{"formula": "distorted form of the adsorbate-free c-TaN(100) surface", "case": "surface Ta atom (bonded to H and 5 N; 0.5 Å below the adsorbate-free surface's top heavy atom) beside reacted HF (split into F (on Ta) and H (on Ta)), adsorbate coverage of 0.65 per nm²", "xc": "PBEsol ΔSCF on r2SCAN+rVV10 geometries", "remark": "its lab check passed, but had no case like this; the thin slab distorts; the surface is metastable, as it has a lower form; the slab is probably too thin, so it may be 0.4 eV off; its calibration, in a metal, may not carry over; other products may be lower", "core-level Ta 4f7/2 binding energy (from the Fermi level, calibrated to one measured line) [eV]": 23.53}